{"formula": "Bi2Pd", "sg": "I4/mmm", "case": "+2.4% biaxial strain in the (001) plane, other dimensions held", "xc": "DFT (LDA)", "remark": "without LO-TO splitting", "maximum zone-center phonon frequency (no LO-TO splitting) [cm-1]": 102}
{"formula": "orthorhombic B2NAs", "sg": "Pmm2", "xc": "PBE+D3(BJ)", "calculated VBM–CBM gap [eV]": 0.00}
{"formula": "cubic Au", "sg": "Fm-3m", "case": "under an applied pressure of 6 GPa", "xc": "DFT-PBE", "calculated VBM–CBM gap [eV]": 0.00, "experiment": "Au (Fm-3m) at ambient pressure: band gap = 0 eV (a metal, no gap)"}
{"formula": "trigonal CuCo2", "sg": "P-3m1", "case": "biaxial ε_∥ = +3%, (0001) plane", "xc": "DFT-PBEsol", "length of lattice vector a [angstrom]": 2.538, "lattice constant c [angstrom]": 6.002, "volumetric mass density [g/cc]": 8.994, "⟨d_NN⟩ [angstrom]": 2.432, "shortest Co–neighbor distance in the first coordination shell [angstrom]": 2.383, "first-shell Co bond distance (max.) [angstrom]": 2.538}